First-principles data

[optPBE-vdW] YbRhIn5 (P4/mmm), Ta substituting for Yb, 1 in 4 (remark: doubtful): density of states within about 0.4 eV of the Fermi energy = 0.372 states/eV per atom